DFT results

* clean (111) surface of copper, N atom (bonded to O and Co, and to 2 Cu of the surface) of intact adsorbed Co(CO)3(NO), coverage = 1.14/nm2: r²SCAN+rVV10 bonded N–O distance 1.29 Å, bonded N–Co distance 1.91 Å, d_min(N_ads–Cu_surf) 1.96 Å, N-Cu bond length to surface (max) 1.99 Å, vertical distance above the highest heavy atom of the adsorbate-free surface 1.5 Å